BaPrAgSe2S [Cmcm] by r2SCAN+rVV10 -> m<sub>h</sub>* (∥ a) 0.50 m_0, hole effective mass along the b axis 0.81 m_0, c-axis hole mass m<sub>h</sub>,c 1.4 m_0
C2H8Co2O8P2 [P21/c] by r2SCAN+rVV10 -> m<sub>h</sub>* (∥ a) 4.0 m_0, hole effective mass along the b axis 4.9 m_0
Ag<sub>2</sub>RbSbS<sub>4</sub> [I-42m] by r2SCAN+rVV10 -> basal-plane hole effective mass 0.54 m_0, c-axis hole mass m<sub>h</sub>,c 0.99 m_0
Mo<sub>3</sub>Co<sub>2</sub>Cs<sub>2</sub>O<sub>12</sub> [P2<sub>1</sub>2<sub>1</sub>2<sub>1</sub>] by r2SCAN+U -> hole effective mass along the b axis 22 m_0